DFT results

## MoTe₂ (#187)
r2SCAN and r2SCAN+rVV10 results
remark: signs depend on the cell's orientation
electronic part of the linear electro-optic coefficient r22: 0.10 pm/V

## Sr₂GeO₄ (#33)
r2SCAN results
remark: signs depend on the cell's orientation
electronic part of the linear electro-optic coefficient r33: 0.01 pm/V
electronic part of the linear electro-optic coefficient r13: -0.05 pm/V
electronic part of the linear electro-optic coefficient r42: 0.02 pm/V
electronic part of the linear electro-optic coefficient r23: 0.02 pm/V
electronic part of the linear electro-optic coefficient r51: -0.05 pm/V

## BaZrGe3O9 (P-6c2)
r2SCAN results
remark: signs depend on the cell's orientation
electronic part of the linear electro-optic coefficient r22: 0.01 pm/V

## Ti₃Ba₄O₁₀ (#42)
r2SCAN results
remark: signs depend on the cell's orientation
electronic part of the linear electro-optic coefficient r33: -2.22 pm/V
electronic part of the linear electro-optic coefficient r51: -0.47 pm/V
electronic part of the linear electro-optic coefficient r13: -0.45 pm/V
electronic part of the linear electro-optic coefficient r42: -1.08 pm/V
electronic part of the linear electro-optic coefficient r23: -1.02 pm/V